When a surface Ru atom (bonded to O and 9 Ru, and to Hf of the adsorbate; 1.3 Å below the adsorbate-free surface's top heavy atom) beside intact adsorbed Hf(OMe)4 on Ru(0001), with a quarter layer of O in hcp hollows (2×2) (coverage 0.99 per nm²) is calculated with r²SCAN on r²SCAN+rVV10 geometries, the atoms-in-molecules (AIM) charge on Ru in the ground state is 0.03 e and the Bader charge on core-ionised Ru, counting the hole's positive charge is -0.27 e.